DFT results

ordered Si0.5Ge0.5 [C2/c] / PET-MAD-S 1.6 (machine-learned potential) / energy relative to the Pmma ordering -2.676 meV/atom